DFT results

At the HSE06-D3(BJ) on r2SCAN+rVV10 geometries level, a single HF molecule on free-standing graphene with a 6-atom ring vacancy (remark: r2SCAN+rVV10 missed its lab check on the few such cases measured; the molecule can also react with the sheet) shows a physisorption energy (negative if bound) of -0.192 eV.